Simulation summary

DFT (LDA) run on Al2NP (11-20) surface [#166], 9.4 Å thick layer finished: workfunction = 4.85 eV
PBE+D3(BJ) run on GaTeCl [Pnnm], sheet, 3 layers finished: electron affinity = 4.29 eV
DFT (PBE) run on MgBeO2 [#8] finished: orientationally averaged electronic relative permittivity ε_r,∞ = 3.090, static refractive index n(0) averaged over directions = 1.758
DFT (r2SCAN) run on RhTaO4 (110) surface [#109], 7.1 Å thick layer finished: computed smallest direct gap = 0.759 eV